DFT results

compound  symmetry  case  theory  remark  ¹⁷O principal hyperfine coupling constant (smallest in magnitude) [MHz]  intermediate-magnitude principal value of the ¹⁷O hyperfine tensor [MHz]  largest-magnitude principal value of the ¹⁷O hyperfine tensor [MHz]  core spin-polarisation contribution to A_iso(¹⁷O) [MHz]
monoclinic ZrO2  P21/c  Mg on Zr's site next to N on O's site, charge 0, spin 1/2, on the O site with 3 Zr at a mean 2.09 Å, about C1 symmetry, nucleus: O with 3 Zr at 2.15 to 2.22 Å and 1 Mg at 2.28 Å, 2.68 Å from the atom with the most spin  HSE  -  -3.59  -3.73  -13.7  2.52
HfO2 (hafnium oxide)  #29  nitrogen incorporated on the oxygen sublattice next to nitrogen incorporated on the oxygen sublattice (N_O–N_O), charge -1, spin 1/2, on the O site with 3 Hf at a mean 2.10 Å and the O site with 4 Hf at a mean 2.18 Å, about C1 symmetry, nucleus: O with 4 Hf at 2.12 to 2.26 Å, 2.8 Å from the atom with the most spin  HSE  this charge is never the stable one; the electron may be partly the host's own  -4.60  -4.66  -16.9  3.13
α-quartz silica  #154  gallium incorporated on the silicon sublattice next to arsenic incorporated on the silicon sublattice (Ga_Si–As_Si), charge -1, spin 1/2, about C1 symmetry, nucleus: O with 1 As at 1.69 Å and 1 Ga at 1.82 Å, 1.69 Å from the atom with the most spin  HSE  this charge is never the stable one  -30.6  -30.9  -50.5  3.48
ZnO (zinc oxide)  -  nitrogen incorporated on the oxygen sublattice next to silver incorporated on the zinc sublattice (N_O–Ag_Zn), charge +2, spin 1, about Cs symmetry, nucleus: O with 4 Zn at 1.90 to 2.01 Å, 2.86 Å from the atom with the most spin, mean of 2 alike  HSE  -  -2.48  -2.98  -7.68  1.28
rutile SnO2  P42/mnm  In on Sn's site next to In on Sn's site, charge -1, spin 1/2, about Cs symmetry, nucleus: O with 1 Sn at 2.12 Å and 2 In at 2.21 to 2.25 Å, with the most spin  HSE  -  81.8  83.2  -315  114
θ-alumina  -  fluorine incorporated on the oxygen sublattice next to fluorine incorporated on the oxygen sublattice (F_O–F_O), charge +1, spin 1/2, on the O site with 3 Al at a mean 1.83 Å and the O site with 3 Al at a mean 1.79 Å, about C1 symmetry, nucleus: O with 4 Al at 1.79 to 2.00 Å, 3.27 Å from the atom with the most spin  HSE  this charge is never the stable one  -42.1  -42.3  -58.1  3.35
HfZrO4  Pc  La on Hf's site next to interstitial H, polar orthorhombic phase, Hf and Zr in alternate (001) planes, charge -1, spin 1/2, about C1 symmetry, nucleus: O with 1 H at 1.02 Å, 1 Hf at 2.09 Å, 1 Zr at 2.22 Å and 1 La at 2.48 Å, 3.51 Å from the atom with the most spin  HSE  this charge is never the stable one  -63.2  -63.2  -97.9  8.59
rutile germanium dioxide  -  oxygen monovacancy next to silicon incorporated on the germanium sublattice (V_O–Si_Ge), charge +1, spin 1/2, about C2v symmetry, nucleus: O with 3 Ge at 1.88 to 1.90 Å, 1.88 Å from the atom with the most spin, mean of 2 alike  HSE  this charge is never the stable one  -21.1  -21.1  -33.2  2.78
antiferrodistortive strontium titanate  -  osmium incorporated on the titanium sublattice (Os_Ti), charge +1, spin 3/2, about C1 symmetry, nucleus: O with 1 Os at 1.95 Å, 1 Ti at 1.98 Å and 2 Sr at 2.70 Å, 1.95 Å from the atom with the most spin, mean of 2 alike  HSE  some of the distortion may be the host's own  -4.98  -5.09  5.12  4.71
rutile TiO2  P42/mnm  Co on Ti's site, charge -2, spin 3/2, about D2h symmetry, nucleus: O with 2 Ti at 1.86 to 1.87 Å and 1 Co at 2.08 Å, 2.08 Å from the atom with the most spin, mean of 4 alike  HSE  -  -9.78  -10.4  -16.8  1.36
bixbyite indium oxide  -  native oxygen interstitial next to titanium incorporated on the indium sublattice (O_i–Ti_In), charge +2, spin 1/2, on the In site with 6 O at a mean 2.19 Å, about C1 symmetry, nucleus: O with 1 Ti at 1.92 Å and 3 In at 2.23 to 2.36 Å, 2.46 Å from the atom with the most spin  HSE  -  4.82  5.95  -11.0  4.64
HfSiO4 (hafnium silicate)  #141  silicon antisite on the hafnium site next to nitrogen incorporated on the oxygen sublattice (Si_Hf–N_O), charge -2, spin 1/2, about C1 symmetry, nucleus: O with 1 Si at 1.60 Å and 1 Hf at 2.01 Å, 2.55 Å from the atom with the most spin  HSE  -  -11.7  -11.8  -21.9  2.27
MgO  Fm-3m  Li on Mg's site, charge +1, spin 1, about Cs symmetry, nucleus: O with 6 Mg at 2.08 to 2.14 Å, 2.96 Å from the atom with the most spin, mean of 2 alike  HSE  HSE06, which gave the structure, may spread the hole too far  2.01  2.04  -6.95  2.44